Pd (#225), Br bound to a monovacancy, bromine with 12 Pd in its first coordination shell
functional: r2SCAN meta-GGA
remark: run without spin, though r2SCAN would give the crystal moments
vibrational energy ħω of Br in the fixed host (lowest of three modes): 7 meV
vibrational energy ħω of Br in the fixed host (middle of three modes): 7 meV
vibrational energy ħω of Br in the fixed host (highest of three modes): 7 meV